Simulation summary

According to r2SCAN+rVV10, one He atom in borosilicate glass with four B to 15 Si (modelled as Si30B8O72) (at one cell's bottleneck, in a ring of 8 Si, 2 B and 10 O atoms, centred 2.48 Å from the nearest atom of the undisturbed glass, closest contact He to O 2.55 Å) (remark: the glass is a bond-switching model) has a length of the hop over the barrier of 5.1 Å, a largest net move of an atom of the glass in the hop over the barrier of 0.1 Å, a barrier of that single hop from its shallower side (at coarser settings) of 0.10 eV and a barrier of that single hop from its deeper side (at coarser settings) of 0.11 eV.